Task: estimate the r2SCAN result for GdCuO3 [R-3c, #167].
Answer: bulk modulus B 187 GPa

Task: estimate the r2SCAN result for CaEr3Ir7Si7 [P4/nmm, #129].
Answer: bulk modulus B 141 GPa

Task: estimate the r2SCAN result for Co2AlSi2 [P-3m1, #164].
Answer: bulk modulus B 197 GPa

Q: What does PBEsol give for Hf9ZrInGa3C6Sb [P3m1]?
A: The bulk modulus B is 145 GPa.

Q: What does r2SCAN give for Li2W2O7 [P2_1/c, #14]?
A: The bulk modulus B is 47 GPa.

Task: estimate the r2SCAN result for Hf6N2Po [C222_1, #20].
Answer: bulk modulus B 139 GPa

Q: What does PBEsol give for ThHfC2 [R-3m, #166]?
A: The bulk modulus B is 184 GPa.

Q: What does r2SCAN give for Ba2Bi2O5 [P2_1/c, #14]?
A: The bulk modulus B is 48 GPa.

Q: What does r2SCAN give for LiMgRuIrSi2 [P2221]?
A: The bulk modulus B is 98 GPa.

Task: estimate the r2SCAN result for Co2AlP [P4/mmm, #123].
Answer: bulk modulus B 152 GPa

Q: What does r2SCAN give for VOsIrZn [F-43m]?
A: The bulk modulus B is 282 GPa.

Q: What does r2SCAN give for Co2AlGe [Pmma, #51]?
A: The bulk modulus B is 187 GPa.

Q: What does r²SCAN+U give for Ba4AgMo5O20 [P-1, #2]?
A: The bulk modulus B is 48 GPa.

Task: estimate the r2SCAN result for Cs18Ti4O17 [P-1, #2].
Answer: bulk modulus B 25 GPa

Task: estimate the r²SCAN+rVV10 result for AgAuScInO4 [R3m, #160].
Answer: bulk modulus B 143 GPa

Task: estimate the r²SCAN+rVV10 result for TlBi15O8F32 [P1].
Answer: bulk modulus B 57 GPa